Computed values

- single NO molecule on a suspended graphene membrane with a nanopore left by one missing six-membered ring and 6 nitrogen atoms replacing the rim carbons, in its physisorption well: r2SCAN+rVV10 out-of-plane distance of the mass center from the middle plane of the sheet 0.77 Å, lateral distance of the center of mass from the defect center 0.01 Å, angle between the line from the molecule's N to its O and the normal that points away from the sheet 1 degrees, charge carried by the molecule according to Bader partitioning 0.34 e, shortest intermolecular N···N separation between guest and sheet 2.84 Å, N–O internuclear separation within the guest molecule 1.124 Å
- amorphous Ga-Zn oxide (Ga:Zn = 1:2), Zn atom (bonded to 4 O at 1.93 to 2.14 Å), defect-free, quenched sample 3: DFT-r2SCAN (remark: such values missed their lab check; a learned potential made the glass) ⁶⁷Zn quadrupole coupling C_Q (eQV_zz/h) 18.2 MHz, EFG asymmetry parameter η 0.54
- cubic gallium phosphide, (V(Ga)–N(P)) defect complex, charge -2, spin 1/2, about C1 symmetry, nucleus: P with 4 Ga at 2.36 to 2.38 Å, 3.94 Å from the atom with the most spin: DD-PBE0 on HSE06 geometries ∫(ρ↑ − ρ↓) dV over the atom's Voronoi cell 0.027 electrons
- wurtzite aluminum nitride [P63mc, No. 186], (V(N)–V(Al)) defect complex, net spin 0 μB at charge +2 and 1 μB at charge +1: DFT-r2SCAN (remark: the spin is unsure; may be a broken-symmetry spin state; such values missed their lab check) Franck–Condon energy EFC in final charge state +2, from the ground-state geometry of initial charge state +1 0.50 eV, Huang–Rhys factor in charge state +2, starting from the geometry of charge state +1 7.7, effective vibrational quantum ħΩ at charge +2 along the generalized coordinate Q between charge states +2 and +1 51 meV, Franck–Condon energy EFC in final charge state +1, from the ground-state geometry of initial charge state +2 0.54 eV, Huang–Rhys factor in charge state +1, starting from the geometry of charge state +2 8.0, effective vibrational quantum ħΩ at charge +1 along the generalized coordinate Q between charge states +2 and +1 55 meV
- nickel (Ni) [Fm-3m, No. 225], in tension along [100], other stresses relaxed: DFT-PBEsol true stress σ at a tensile strain of 1% 1.93 GPa, true stress σ at a tensile strain of 2.5% 4.96 GPa, true stress σ at a tensile strain of 5% 10.0 GPa, true stress σ at a tensile strain of 7.5% 14.9 GPa, true stress σ at a tensile strain of 10% 19.5 GPa, true stress σ at a tensile strain of 12.5% 23.6 GPa
- chlorinated α-phase Al2O3(0001) bearing 5.1 terminal chlorine (Cl) and 5.1 bridging OH groups per nm², surface Al atom (bonded to 5 O; 4.1 Å below the adsorbate-free surface's top heavy atom) beside the adsorbed product of the step O-H* + SiH(NMe2)3 → O-SiH(NMe2)2* + HNMe2, coverage 0.73 per nm²: r2SCAN on r2SCAN+rVV10 geometries (remark: the product may have lower forms) ground-state Bader charge of Al 2.50 e, net Bader charge of the core-ionized aluminum atom, core-hole charge included 2.95 e
- rutile tin dioxide [P42/mnm, No. 136], (Ga(Sn)–Ga(Sn)) defect complex, charge -1, spin 1/2, about Cs symmetry, nucleus: Sn with 6 O at 2.06 to 2.09 Å, 4.76 Å from the atom with the most spin, mean of 2 alike: DD-PBE0 on HSE06 geometries (remark: the isotropic part lacks core polarization) ¹¹⁹Sn isotropic hyperfine parameter 11.0 MHz, anisotropic part (A∥ − a)/2 of the ¹¹⁹Sn hyperfine interaction -0.95 MHz
- niobium disilicide (NbSi2) [P6222, No. 180], one P atom captured by the Nb monovacancy, P next to 4 Nb and 9 Si, host Si displaced off the lattice sites: RPBE on rescaled r2SCAN geometries (remark: not checked against measurements) Eb of interstitial P to the vacancy (no ZPE, Eb > 0 for attraction) 2.39 eV, zero-point-corrected vacancy binding energy E_bind of interstitial P (ZPE from r2SCAN, positive when binding is favorable) 2.41 eV
- bare Al(111) slab, Si atom (in Cl5Si2; bonded to 3 Cl and Si) of reacted Si2Cl6 (split into Cl5Si2 (on Al) and Cl (on Al)), coverage 0.91 per nm²: r2SCAN+rVV10 (remark: other products may be lower) minimum Si–Cl bond length 2.03 Å, max. Si-Cl bond distance 2.06 Å, Si–Si bond length 2.38 Å, perpendicular height above the outermost heavy atom of the adsorbate-free substrate 4.3 Å
- Al/Ru-terminated RuAl(110) with adsorbed Ru(PF3)2: rev-vdW-DF2 (remark: a pose with a barely broken bond is lower; some starts fell apart, so it may be short-lived) adsorbate net charge from Bader charge analysis -0.93 e, change in work function due to adsorption of one adsorbate per 1.01 nm² 0.53 eV, top harmonic vibrational frequency of the adsorbed species 813 cm^-1
- O_i near the interfaces of the HfO2/SiO2/Si(001) stack, 0.1 Å into the amorphous SiO2 from interface 2, the first interface of SiO2 with HfO2, bonded to 1 Hf + 1 O + 1 Si at charge 0, bonded to 1 Hf + 1 Si at charge -2, Fermi level at the VBM of Si, against O2 molecules: HISS (remark: one site in one model; the defect moves or rebonds away from this site; its depth differs with its charge; not checked against measurements) formation energy of the defect with charge q = -2 -1.62 eV
- solution-phase equilibrium [Sn(C2H8NO)(OH)(H2O)3]²⁺ ⇌ [Sn(C2H7NO)(OH)(H2O)]⁺ + H⁺ + 2 H2O (solvent: water), ligand, in any protonation state: ethanolamine: LC-ωPBE-D3(BJ)/SMD//B3LYP-D4 with no outer waters and a literature proton hydration energy (remark: the same calculation in ωB97M-V/SMD missed its lab check; the method's mean absolute error on like measurements is 4.1 log units) acid dissociation exponent at 25 °C -0.5
- H3PO4-induced Y–O bond scission in Y(OH)2(H2O)-OSi(OH)3 (a cluster representing yttrium silicate) in water, 3 further explicit waters, etchant at 1 mol/L, a path on which the metal first binds the new group: ωB97M-V/SMD//B3LYP-D4 (remark: this method missed its lab check; includes the metal's uptake of water; the metal may hold too few waters; forms with a further bridge, which can be much lower, were left out) G_rel of the product complex (25 °C, reference: infinitely separated reactants) -125.5 kJ/mol
- thermal ALD of iridium from (ethylcyclopentadienyl)(1,3-cyclohexadiene)iridium(I) and NH3 on Ir(100), doses: 10 Pa for 2 s then 100 Pa for 10 s, with 5 s purges, chd: 1,3-cyclohexadiene: a mean-field microkinetic model on optB88-vdW//rev-vdW-DF2 (worse than guessing on published processes) (remark: this model missed its lab check; the model has no sink for the precursor's carbon, so any that stays limits growth; no growth of Ir, with solid C favoured; that may be false, as this functional puts deposition too far uphill) net growth per cycle (GPC) of Ir at 100 °C 0.00 atoms/nm², net growth per cycle (GPC) of Ir at 200 °C 0.00 atoms/nm², net growth per cycle (GPC) of Ir at 300 °C 0.00 atoms/nm²
- reaction TaI5(gas) + 3 Al(CH3)3(gas) ⟶ Al3Ta(solid) + 2 C2H6(gas) + 5 CH3I(gas): rev-vdW-DF2 (remark: this method missed its lab check, putting depositions too far uphill) reaction energy (electronic) 0.80 eV, Gibbs free energy of reaction at 200 °C and 1 bar partial pressure of each gas 0.03 eV, Gibbs free energy of reaction at 300 °C and 1 bar partial pressure of each gas -0.16 eV, Gibbs free energy of reaction at 400 °C and 1 bar partial pressure of each gas -0.34 eV
- tungsten (W) [Im-3m, No. 229], (312) facet, unreconstructed, vicinal to (211): RPBE on rescaled PBEsol geometries (remark: not checked against measurements) surface formation energy 3.36 J m⁻² [experiment: W (Im-3m): mean surface energy 3 J/m²]
- copper substituted for nickel at the (101) twin boundary in MnP-structured NiSi, 0.99 solute atoms per nm²: r2SCAN + Landauer transport (remark: this method missed its lab check on pure metals' clean boundaries; a lower structure may exist; may not be converged) ΔγGB (specific resistance change from the clean GB) -0.35 fΩ m², Sharvin-corrected specific resistance 1.32 fΩ m², average probability of electron reflection 45.2 %, conductance per area from the Landauer formula 0.3420 ×10¹⁵ S/m²
- amorphous-phase InGaZnO4, reaction Zn-O + H2 → Zn-H + H-O of one molecule with one Zn-O bond, at one 1.99 Å bond picked for a low product, with the attacked Zn bonded to 4 O, and the leaving O to 1 Ga, 1 Zn and 1 In at angles of 100° and 116° to the bond: r2SCAN+rVV10 (remark: a learned potential made the glass; other bonds change too; includes a lasting rearrangement of the glass) zero-point energy correction to the pre-reaction complex energy (relative to the free gas and the empty glass) 0.16 eV
- Si2Cl6 adsorbed on Si-terminated IrSi(011) (axes b < a < c) precovered with 19.1 Ir per nm², 1.57 nm² cell: optB88-vdW//rev-vdW-DF2 (remark: the same calculation in rev-vdW-DF2 missed its lab check on clean surfaces; the surface itself rearranges; it binds differently on the clean surface) adsorption energy relative to that on the clean surface (positive = destabilized) -0.18 eV
- an N vacancy near the interface of Al2O3 on GaN(0001), 0.9 Å into the GaN from interface 2, the N face, (000-1), of GaN against Al2O3: HISS (remark: one site in one model; a metastable level in HSE06; a lower state of another sort isn't counted; the same calculation in HSE06 missed its lab check) Fermi level position above the GaN VBM where the stable charge state changes between +3 and +2 1.19 eV
- a-In-Ga-O (cation ratio In:Ga = 1:5), O atom (bonded to 1 In and 2 Ga; 2.55 Å from the defect) at an O vacancy with one H 2.8 Å away (charge -1; as H on metal; the missing O was bonded to 3 Ga; the metals nearest to the vacant site are Ga at 1.5 Å, Ga at 1.7 Å, Ga at 2.2 Å, Ga at 3.2 Å and Ga at 3.3 Å): DFT-r2SCAN (remark: not checked against measurements; a learned potential made the glass; metals trap two of the electrons, and in HSE06 such forms are almost never as stable as charge +1; without the cell's charged background, about 0.2 eV higher per unit of positive charge; with the core hole its sign may differ) initial-state O 1s core-level shift (CLS) from the mean O binding energy in the defect-free film -0.24 eV, initial-state contribution to the O 1s binding energy shift, referenced to the same atom with no defect present 0.35 eV
- Si2N2O [Cmc21], Co on Si's site, net spin 5 μB at charge 0 and 4 μB at charge -1: DFT-r2SCAN (remark: such energies were too low in their lab check) vertical luminescence energy for conduction-band electron capture, initial defect charge 0 3.76 eV, vertical electron photoionization energy of the defect in charge state -1 5.00 eV, vertical emission energy for radiative hole capture at charge state -1 0.63 eV, vertical photoionisation energy for hole release from charge state 0 1.87 eV
- CoCl2(10-14) with one added CoCl2 unit, reaction CoBr* + Cl* + HBr(g) → CoBr2* + HCl(g) at the added Co atom (originally bonded to 4 Cl), 1.49 nm² cell: RPBE//r2SCAN+rVV10 (remark: not checked against measurements; its electronic state is in doubt) reaction energy of the ligand's uptake -0.17 eV
- amorphous-phase ZnSnO3, reaction Sn-O + H2O → Sn-OH + H-O of one molecule with one Sn-O bond, at one 2.29 Å bond picked for a low product, with the attacked Sn bonded to 6 O, and the leaving O to 2 Zn and 2 Sn at angles of 97°, 102° and 133° to the bond: transition-state theory on r2SCAN+rVV10 (remark: not checked against measurements; a learned potential made the glass; other bonds change too; the search is unsure in glasses with a metal; the attacked bond doesn't fully break; no tunnelling or back reaction) decadic logarithm of the rate coefficient in s⁻¹ for a molecule in the site neighbouring the bond at 400 °C 2.2, log10(r/s⁻¹) for the per-bond rate r at 400 °C and an equilibrium gas pressure of 1 bar -2.7, decadic logarithm of the rate coefficient in s⁻¹ for a molecule in the site neighbouring the bond at 900 °C 7.0, log10(r/s⁻¹) for the per-bond rate r at 900 °C and an equilibrium gas pressure of 1 bar 0.6
- ferroelectric orthorhombic hafnium oxide, (Si(Hf)–Si(Hf)) defect complex, charge +1, spin 1/2, about C1 symmetry, nucleus: Hf with 7 O at 2.03 to 2.29 Å, 3.71 Å from the atom with the most spin: r2SCAN on HSE06 geometries (remark: a lower, rearranged state exists; the electron may be partly the host's own) ∫(ρ↑ − ρ↓) dV over the atom's Voronoi cell -0.002 electrons
- Al3Hf [I4/mmm, No. 139], unsupported 2.35-nm-thick nanosheet with (112) faces, made, D022 structure, 10 atomic layers: RPBE on rescaled r2SCAN geometries (remark: this method missed its lab check on elements' work functions) Φ 3.91 eV
- hexagonal La2O3 [P-3m1], Al on La's site next to a vacancy of La, charge -3: DFT-r2SCAN (remark: such values missed their lab check) initial-state shift in O 1s core-electron binding energy (ΔCEBE) from its perfect-crystal value, for a single atom 1.3 Å from the defect center -0.67 eV, initial-state shift in O 1s core-electron binding energy (ΔCEBE) from its perfect-crystal value, for a single atom 1.9 Å from the defect center -0.51 eV, ΔEB(O 1s) relative to the perfect crystal (initial state, mean of 2 atoms 2.9 Å from the defect centre) -0.22 eV, ΔEB(O 1s) relative to the perfect crystal (initial state, mean of 2 atoms 3.1 Å from the defect centre) -0.64 eV, oxygen 1s initial-state core-level shift (CLS) in binding energy with respect to the pristine crystal, for the one atom with the lower value among 2 inequivalent types 3.6 Å from the center of the defect -0.60 eV, initial-state chemical shift of the oxygen 1s binding energy, referenced to the perfect lattice, for the atom with the higher value of 2 distinct kinds lying 3.6 Å from the centre of the defect -0.52 eV
- α-cristobalite SiO2(101) surface with 2.4 OSi(CH3)3 and 2.4 OH groups per nm², O atom (in a molecule with no bond to the surface; bonded to S; one of 2 alike) of intact adsorbed MeSO3H, coverage 0.61 per nm²: r2SCAN ΔSCF on r2SCAN+rVV10 geometries (remark: not checked against measurements; one of several forms of this termination) O 1s XPS chemical shift from O bound to S in gas-phase methanesulfonic acid (MSA) -1.20 eV, initial-state part of the O 1s shift (relative to O bonded to S in gaseous MeSO3H) -0.27 eV, final-state (screening) part of the O 1s shift (relative to O bonded to S in gaseous MeSO3H) -0.93 eV
- aqueous reaction [Ge(OH)5]⁻ + C2H4O3 → [Ge(C2H2O3)(OH)3]⁻ + 2 H2O, ligand, in any protonation state: glycolate: ωB97M-V/C-PCM//B3LYP-D4 with no outer waters (remark: not checked against measurements, and ωB97M-V/SMD's mean absolute error on binding constants is 9.3 log units) log10 equilibrium constant (25 °C) 12.7
- ordered Ga0.875Al0.125As [F-43m, No. 216], point defect Mn(Ga), an ordered alloy, on the 4a site with 4 As neighbours at a mean 2.46 Å: DFT-HSE06 (remark: a further charge may be stable; this method missed its lab check) highest stable charge state 0.00 e, lowest thermodynamically stable charge state -1 e
- paratellurite (tellurium dioxide), point defect Ag(i): r2SCAN with HSE06 band edges (remark: a lower state may be missing; such peaks were too low in GaN) free-to-bound emission peak (radiative electron capture, initial q = +2) 2.28 eV
- oxygen vacancy (V_O) in the vicinity of the β-Ga2O3(010)/amorphous SiO2 interface, 0.4 Å into the amorphous SiO2 from interface 1, at a site bonded to 2 Ga + 1 Si: TASK (remark: one site in one model; a metastable level in HSE06; not converged with the cell's size; the same calculation in HSE06 missed its lab check) (+2/+1) charge-state transition level above the valence-band edge of β-Ga2O3 2.95 eV, (+1/0) charge-state transition level above the valence-band edge of β-Ga2O3 1.87 eV